Computed values

Compound & System & Functional & Remark & Result \\
\hline
the reaction N2H4* → 2 NH2* on Rh(111) precovered with 7.9 NH per nm² & 1.01 nm² cell & harmonic transition-state theory on RPBE//rev-vdW-DF2 & the barrier may be too high, as the path starts above the reactants' lowest state; the layer rearranges into a higher form than its reference, and a lower one may exist; any barrier to entering the layer is left out & log₁₀ of the reaction probability per gas-surface collision at 300 °C, without blocking by the layer -18.0 \\
the reaction HCHO* → HCO* + H* on Ir(111) precovered with 1.9 (MeCp) per nm² & 1.61 nm² cell & harmonic transition-state theory on optB88-vdW//rev-vdW-DF2 & the same calculation in rev-vdW-DF2 missed its lab check on clean surfaces' barriers; any barrier to entering the layer is left out; the saddle is mainly another motion than the bond's breaking & log₁₀ of the reaction probability per gas-surface collision at 300 °C, without blocking by the layer 0.0 \\
reaction Ru(PhEt)(chd)* → Ru(chd)* + PhEt* on Ru(0001) precovered with 0.6 PhEt per nm² & 1.59 nm² cell, PhEt: ethylbenzene, chd: 1,3-cyclohexadiene & harmonic transition-state theory on r2SCAN+rVV10//rev-vdW-DF2 & the same calculation in rev-vdW-DF2 missed its lab check on clean surfaces' barriers; any barrier to entering the layer is left out; DFT didn't follow the whole path; may be too fast, as any rise to the separated fragments isn't counted & log₁₀ of the reaction probability per gas-surface collision at 300 °C, without blocking by the layer 0.0 \\
loss of one H atom from adsorbed NH3 to the Mo(110) surface, leaving NH2* and H*, at a CO precoverage of 12.5 per nm² & slab cell with a surface area of 1.12 nm² & harmonic transition-state theory on r2SCAN+rVV10//rev-vdW-DF2 & the same calculation in rev-vdW-DF2 missed its lab check on clean surfaces' barriers; any barrier to entering the layer is left out & log₁₀ of the reaction probability per gas-surface collision at 300 °C, without blocking by the layer -1.2 \\
the reaction MoOCl4* → MoOCl3* + Cl* on Si-terminated tetragonal MoSi2(112) precovered with 16.9 Si per nm² & 1.24 nm² cell & harmonic transition-state theory on optB88-vdW//rev-vdW-DF2 & the same calculation in rev-vdW-DF2 missed its lab check on clean surfaces' barriers; the layer has a lower arrangement that the search missed; the saddle has no imaginary mode on a rigid slab; the surface itself rearranges; counts from the reactant's rearranged layer; the saddle is mainly another motion than the bond's breaking; may be too fast, as any rise to the separated fragments isn't counted & log10 γ at 300 °C, γ = reaction probability per gas-surface collision 0.0 \\
AlH2I(ads) → AlH2(ads) + I(ads) on IrAl(110) with mixed Al/Ir termination & - & harmonic transition-state theory on r2SCAN+rVV10//rev-vdW-DF2 & the same calculation in rev-vdW-DF2 missed its lab check on barriers; the barrier may be far too high, as the path may not begin at the reactant's lowest pose; the saddle is mainly another motion than the bond's breaking & log10 γ at 300 °C, γ = reaction probability per gas-surface collision 0.0 \\
reaction Cu(acac)2* → Cu(acac)* + acac* on Al-terminated θ-CuAl2(001) precovered with 21.9 Cu per nm² & 1.83 nm² cell, acac: acetylacetonate & harmonic transition-state theory on optB88-vdW//rev-vdW-DF2 & the same calculation in rev-vdW-DF2 missed its lab check on clean surfaces' barriers; the barrier may be far too high, as the path may not begin at the reactant's lowest pose; the surface itself rearranges; counts from the reactant's rearranged layer; the layer is metastable; may be too fast, as any rise to the separated fragments isn't counted & log10 γ at 300 °C, γ = reaction probability per gas-surface collision 0.0 \\
TiI4(ads) → TiI3(ads) + I(ads) on TiSi2(111) (C54 phase, Si termination, Ti precoverage 17.6 nm⁻²) & slab cell with a surface area of 1.36 nm² & harmonic transition-state theory on rev-vdW-DF2 & this method missed its lab check on clean surfaces' barriers; may be too fast, as any rise to the separated fragments isn't counted & log10 γ at 300 °C, γ = reaction probability per gas-surface collision 0.0 \\